Q: What does PBEsol give for Sn_In (site 3 of 5) in In5N3P2 (Cm, monoclinic) (1/15 substitution)?
A: The mean density of states in a window of roughly ±0.4 eV centred on EF is 0.091 states/eV per atom.

Q: What does r2SCAN give for Ni5Pd3Cu4Sn4 intermetallic (Pmmm, orthorhombic)?
A: The mean density of states in a window of roughly ±0.4 eV centred on EF is 0.516 states/eV per atom and the energy of mixing ΔE_mix (reference states: Pd2CuSn and Ni2CuSn, both in space group Pmmm) is 27.46 meV per atom.

Task: estimate the LDA result for Rb_Ba in BaMgAg2In2 intermetallic (C2/m, monoclinic) (1/4 substitution).
Answer: mean density of states in a window of roughly ±0.4 eV centred on EF 0.462 states/eV per atom

Task: estimate the r2SCAN result for neutral Cu_Mg (site 2 of 2) in Mg2Cu intermetallic (Fddd, orthorhombic) (36-site supercell).
Answer: mean density of states in a window of roughly ±0.4 eV centred on EF 0.301 states/eV per atom